| formula | space group | case | theory | remark | result |
|---|---|---|---|---|---|
| α-cristobalite SiO2(101) with 4.9 single silanols per nm² | - | O atom (in C9H23HfN2O; bonded to C and Hf; accepting an H bond from O) of the adsorbed product of the step O-Hf(NEtMe)3* + iPrOH → O-Hf(NEtMe)2(OiPr)* + HNEtMe (earlier: Hf(NEtMe)4 binds at O-H and loses NEtMe as HNEtMe), coverage 0.61 per nm² | PBEsol ΔSCF on r²SCAN+rVV10 geometries | not checked against measurements; the product may have lower forms | core-level O 1s binding-energy shift (relative to O bonded to H and C in gaseous iPrOH) -1.94 eV |
| InGaZnO4 (IGZO) | P2/m | H_i center, Ga and Zn ordered in rows, charge +1, C1 but nearly Cs symmetry, local vibrational mode: the 2nd highest of 3, a bend or wag of H across its bond to O | DFT-r2SCAN | - | isotope shift of the harmonic wavenumber (¹⁸O in place of ¹⁶O at an O 0.97 Å from the defect's H) -2.5 cm-1 |
| amorphous In-Zn oxide (In:Zn = 1:3) | - | O atom (bonded to 4 Zn; 2.94 Å from the defect) at an O vacancy (charge +2; the missing O was bonded to 1 In and 3 Zn; nearest metals Zn at 1.9 Å, In at 2.6 Å, Zn at 2.7 Å, Zn at 2.7 Å and Zn at 3.1 Å) | HSE06 on r²SCAN geometries | such values missed their lab check; a learned potential made the glass | quadrupole coupling C_Q of ¹⁷O -2.22 MHz |
| CH3C(CH2)N(a) → CH3CCH2(a) + N(a) step on an ε-TaN(10-11) slab terminated by N | - | - | harmonic transition-state theory on RPBE//rev-vdW-DF2 | - | log10 of the forward rate constant in s⁻¹ (200 °C) -0.3; log10 of the forward rate constant in s⁻¹ (300 °C) 2.1; log10 of the forward rate constant in s⁻¹ (400 °C) 3.8; log10 of the backward rate constant in s⁻¹ (300 °C, per site at unit coverages) 0.0 |